Calculated properties

## dissociation of adsorbed Ru(acac)3 into adsorbed Ru(acac)2 and adsorbed acac on Ru(101̄5), acac: acetylacetonate
optB88-vdW//rev-vdW-DF2 results
remark: this method puts whole depositions too far uphill
reaction energy at infinite separation of the adsorbed species: -1.44 eV

## reaction CH3C(CH2)C(CH3)CH3* → dmbd* + H* on Ru/Si-terminated CsCl-type RuSi(110), dmbd: 2,3-dimethylbutadiene
rev-vdW-DF2 results
remark: not checked against measurements
reaction energy at infinite separation of the adsorbed species: -0.04 eV

## *CH₃C(O)₂CHC(CH₂)O → *CH₃C(O)₂CC(CH₂)O + *H over Mo(111)
rev-vdW-DF2 results
remark: not checked against measurements
reaction energy at infinite separation of the adsorbed species: -0.09 eV

## reaction Ni(acac)* → Ni* + acac* on Al/Ni-terminated NiAl(110) precovered with 12.8 Al per nm², 0.94 nm² cell, acac: acetylacetonate
optB88-vdW//rev-vdW-DF2 results
remark: this method puts whole depositions too far uphill; an adsorbed state may be short-lived; the surface itself rearranges
reaction energy at infinite separation of the adsorbed species: -0.97 eV

## H₂(ads) + I(ads) → HI(ads) + H(ads) on Si-terminated Mo₃Si(110)
r2SCAN+rVV10//rev-vdW-DF2 results
remark: not checked against measurements
reaction energy at infinite separation of the adsorbed species: 1.20 eV

## hydrogen-passivated silicon (110) surface outside the reaction site, reaction SiH3* → SiH* + H2(g) (elimination from an adsorbed fragment; the group's H leaves with one of its own H atoms) at two bonded surface atoms (Si-SiH3 and Si-H), periodic surface cell, 1.25 nm²
RPBE//r2SCAN+rVV10 results
remark: not checked against measurements
net reaction energy to the desorbed, separated products: 1.84 eV
reaction energy with products still adsorbed: 1.88 eV
ΔE_des of the gaseous product: -0.04 eV

## amorphous TiO2 with 4.1 OH per nm², reaction O-H* + Ru(EtCp)2 → O-Ru(EtCp)* + EtCpH (Ru(EtCp)2 = bis(ethylcyclopentadienyl)ruthenium) at a full inhibitor layer of aniline (bound by aniline + OH* → C6H6N* + H2O; 2.7 per nm²), less one molecule per cell,, 1.46 nm² cell
HSE06-D3(BJ)//r2SCAN+rVV10 results
remark: not checked against measurements; one patch of a glass that a learned potential made
ΔE_rxn (separated reactants → adsorbed products): -0.44 eV

## breakdown of surface-bound Al(CH₃CH(CH₂)CH₃)Br₂ into AlBr₂ and CH₃CH(CH₂)CH₃ adsorbates on the aluminum-terminated (110) face of γ-phase TiAl
RPBE//rev-vdW-DF2 results
remark: this method puts whole depositions too far uphill
reaction energy at infinite separation of the adsorbed species: 0.06 eV

## CH₂CHCHC_ads → CHCHCHC_ads + H_ads on aluminum-terminated RuAl(100)
r2SCAN+rVV10//rev-vdW-DF2 results
remark: not checked against measurements
reaction energy at infinite separation of the adsorbed species: 0.64 eV

## bromine transfer from adsorbed SiBr₃ to the Si-terminated (101̄1) surface of hexagonal MoSi₂ to form adsorbed SiBr₂
optB88-vdW//rev-vdW-DF2 results
remark: not checked against measurements; the surface itself rearranges
reaction energy at infinite separation of the adsorbed species: -0.90 eV

## H-covered 4H-SiC(0001) with bilayer steps, apart from the reacting sites, reaction F* + H* → HF(g) (recombinative desorption) at two neighbouring atoms of a step's edge (C-F and C-H), periodic surface cell, 2.62 nm²
RPBE//r2SCAN+rVV10 results
remark: not checked against measurements; its electronic state is in doubt; other bonds change too; the surface rearranged as it relaxed
reaction energy with products still adsorbed: 2.22 eV
ΔE_des of the gaseous product: 0.02 eV

## surface reaction RhH(PF₃)₄* → Rh(PF₃)₄* + H* on the Si-terminated MnP-type RhSi(011) surface (axes b < a < c)
RPBE//rev-vdW-DF2 results
remark: this method puts whole depositions too far uphill
reaction energy at infinite separation of the adsorbed species: 0.35 eV

## methylated a-SiO₂ representing SiOCH, with surface densities of 2.8 nm⁻² for Si-CH₃ and 1.4 nm⁻² for OH, reaction [C4H10O3Si]H* + Ru(EtCp)2 → [C4H10O3Si]Ru(EtCp)* + EtCpH (Ru(EtCp)2 = bis(ethylcyclopentadienyl)ruthenium) at a full inhibitor layer of butyltrihydroxysilane (bound by Si(nBu)(OH)3 → SiC4H11O3* + H*; 2.8 per nm²), less one molecule per cell,, simulation cell cross-section 1.45 nm²
optB88-vdW//r2SCAN+rVV10 results
remark: not checked against measurements; one patch of a glass that a learned potential made; the separated products may be too high; the slab may have a lower form
reaction energy from the separated reactants to the separated products: 1.44 eV

## bare Cu(111), reaction HBpin → B(pin)* + H* (HBpin = pinacolborane), 0.88 nm² cell
RPBE//r2SCAN+rVV10 results
remark: not checked against measurements
ΔE_rxn (separated reactants → adsorbed products): 0.74 eV

## C2* → 2 C* on the Si-terminated TaSi₂(101̄2) surface
rev-vdW-DF2 results
remark: not checked against measurements; the surface itself rearranges
reaction energy at infinite separation of the adsorbed species: 0.46 eV

## amorphous Si₃N₄ with 4.3 NH₂ and 4.3 NH per 100 Å² of surface, reaction N-H* + Ru(dmpd)2 → N-Ru(dmpd)* + Hdmpd (Ru(dmpd)2 = bis(2,4-dimethylpentadienyl)ruthenium) at a full inhibitor layer of acetic acid (bound by AcOH + NH2* → C2H3O2* + NH3; 4.3 per nm²), less one molecule per cell,, simulation cell cross-section 1.16 nm²
HSE06-D3(BJ)//r2SCAN+rVV10 results
remark: not checked against measurements; its edge-sharing tetrahedra may be unusually reactive; one patch of a glass that a learned potential made; the slab has a lower form
reaction energy from the separated reactants to the separated products: 1.12 eV

## amorphous Al₂O₃ with 7.2 OH per 100 Å² of surface, reaction [CH3S]* + MoCl5 → Cl* + [CH3S]MoCl4 at a full inhibitor layer of methanethiol (bound by MeSH + OH* → CH3S* + H2O; 4.5 per nm²), less one molecule per cell,, simulation cell cross-section 1.11 nm²
rev-vdW-DF2//r2SCAN+rVV10 results
remark: not checked against measurements; one patch of a glass that a learned potential made; the slab has a lower form
ΔE_rxn (separated reactants → adsorbed products): -1.60 eV
reaction energy from the separated reactants to the separated products: -0.90 eV

## hydroxylated monoclinic HfO2(-111), with 2.3 terminal OH and 2.3 bridging OH per nm², reaction O-H* + HfCp2Cl2 → O-Hf(C5H5)2Cl* + HCl (first ligand exchange), 1.31 nm² cell
RPBE//r2SCAN+rVV10 results
remark: not checked against measurements; the reference surface relaxed to a lower form; the surface rearranged as it relaxed
reaction energy from separated reactants to separated products: 0.56 eV
energy of reaction from isolated reactants to isolated products, at the best site identified: 0.55 eV

## Si₂₈B₆P₄O₇₅ model of BPSG with three B and two P for every 14 Si, reaction B-O + H2 → B-H + H-O of one molecule with one B-O bond, one bond selected for low product energy, r = 1.36 Å, CN(attacked B) = 3 O, CN(leaving O) = 1 B + 1 Si, angle at the leaving atom 149°
rev-vdW-DF2 on r2SCAN+rVV10 geometries results
remark: the same calculation in r2SCAN+rVV10 missed its lab check on reaction energies; the glass is a bond-switching model; other bonds change too
reaction energy ΔE referenced to the isolated molecule and the bare glass, negative if favorable: 0.42 eV

## bare C54-TiSi₂(001) slab, reaction Hf(NO3)4 → HfN3O10* + NO2* (in which further bonds part too), simulation cell cross-section 1.57 nm²
r2SCAN+rVV10 results
remark: not checked against measurements; a structure isn't fully relaxed; other bonds change too; the slab has a lower form
reaction energy from the separated reactants to the adsorbed products, with the surface annealed: -10.12 eV

## the reaction COH* → OH* + C* on Si-terminated PtSi(011) (axes b < a < c)
optB88-vdW//rev-vdW-DF2 results
remark: not checked against measurements; the surface itself rearranges
reaction energy at infinite separation of the adsorbed species: -0.63 eV

## otherwise clean Si(001)-2×1 with one P atom in the nearest like top site not bonded to the site, reaction PH2* → PH* + H* (decomposition of an adsorbed fragment; the group's H moves to a surface Si atom that is two bonds from its site, and its P atom bonds to a surface Si atom that is bonded to its site) at the two atoms of one dimer (Si-PH2 and Si-H), periodic surface cell, 2.36 nm²
HSE06-D3(BJ)//r2SCAN+rVV10 results
remark: not checked against measurements; a bare dimer is flat rather than buckled in some state; its electronic state is in doubt
reaction energy ΔE: -0.16 eV

## the reaction CH2CH* + O* → C2H2* + OH* on Ni(111)
optB88-vdW//rev-vdW-DF2 results
remark: not checked against measurements
reaction energy at infinite separation of the adsorbed species: -0.40 eV

## the reaction N2H4* → 2 NH2* on Rh(111) precovered with 6.0 Cl per nm², 1.01 nm² cell
optB88-vdW//rev-vdW-DF2 results
remark: not checked against measurements
reaction energy at infinite separation of the adsorbed species: -0.60 eV